Simulation summary

formula & space group & case & theory & electron affinity [eV] \\
\hline
NbVO5 & P21/m & (010)-oriented surface, 9.2 Å film & HSE06 & 4.56 \\